DFT results

[DFT-r2SCAN] barium orthostannate (Ba2SnO4), (001) film, thickness of about 13 Å, with substitution of the outermost Ba by Sr: ionization energy = 4.78 eV
[HSE06@PBE] Li3NbS4 in P-43m: theoretical largest energy gap near the Fermi level = 4.061 eV, theoretical energy gap between occupied and unoccupied states = 4.061 eV
[DFT-PBEsol] Heusler Ni2MnSn(110) slab in No. 225, 8.4 Å thick: total magnetic moment per atom = 1.06 μB per atom
[DFT-PBE] Ti7C2N5 in C2/m, (001) surface, 13.2 Å film (remark: doubtful: it includes the strain energy of another functional's geometry): γ_surf = 2.14 J/m^2
[DFT-PBEsol] V2CSi(11-20) slab in No. 166, 4.3 Å thick: E_vac − E_F = 3.98 eV
[DFT-r2SCAN] ordered GaP0.25As0.25Sb0.5 in No. 1: average DOS within approximately ±0.4 eV of the Fermi level = 0.032 states/eV per atom
[DFT-PBEsol] C14 HfAl2(10-10) slab in No. 194, 13.6 Å thick: average DOS within approximately ±0.2 eV of the Fermi level = 0.469 states/eV per atom
[DFT-PBEsol] ZnFeTe2(11-20) slab in No. 164, 4.2 Å thick (remark: doubtful): E_vac − E_F = 4.44 eV
[DFT-PBEsol] W2MoSi6(001) slab in No. 21, 19.8 Å thick: mean nearest-neighbour (NN) spacing = 2.511 angstrom, film thickness (nucleus to nucleus) = 17.68 angstrom, smallest interatomic separation = 2.426 angstrom
[DFT-PBEsol] ordered ZnSe0.5Te0.5(11-20) slab in No. 156, 10.3 Å thick: γ_surf = 0.27 J/m^2
[DFT-PBEsol] MnP-type tungsten phosphide: formation energy = -0.47 eV per atom
[DFT (LDA)] BAl3N4 in No. 215, Co atom occupying a B lattice site (CoB), 1-in-4 replacement: largest single-site spin moment (m_max) = 2.483 μ_B